Simulation summary

PBEsol on HSE06 geometries predicts that the (Ga_{In} + Zn_{In}) complex in bixbyite diindium trioxide [Ia3̄, No. 206] (charge 0, spin 1/2, on the In site with 6 O at a mean 2.18 Å and the In site with 6 O at a mean 2.19 Å, about C1 symmetry, nucleus: In with 6 O at 2.13 to 2.27 Å, 4.83 Å from the atom with the most spin) (remark: a lower, rearranged state exists; the sign means little, as η is near 1) has a quadrupole coupling eQVzz/h of ¹¹⁵In of 95.0 MHz.